Calculated properties

Compound & Space group & Case & Method & Computed band gap E$_g$ [eV] \\
\hline
Pd$_3$Au & #139 & (100) plane strained biaxially by -2.25% & HSE12 & 0.00 \\